First-principles data

crystal  case  functional  minimum N(molecule)–Ti(surface) distance [Å]  net Bader charge of the adsorbed molecule [e]
bare TiN(100) slab  pentanenitrile adsorbed, slab cell with a surface area of 1.16 nm²  r2SCAN+rVV10  2.20  -0.12